Compound & Symmetry & System & Theory & Formation energy [eV] \\
\hline
BaBiO6Pt & P312, trigonal & neutral interstitial Bi (Bi_i), 27-atom cell, chemical potentials of the pure elements & DFT (r2SCAN) & -3.17 \\